Calculated properties

TaSiC2 [Pmm2] | rev-vdW-DF2 | density of states within about 0.2 eV of the Fermi level: 0.362 states/eV per atom
MnNbSi [P6̄2m], biaxial ε_∥ = +3%, (0001) plane | SCAN | density of states within about 0.2 eV of the Fermi level: 0.862 states/eV per atom | spin polarisation near the Fermi level: -53.16 % | largest spin moment on one atom: 2.699 μB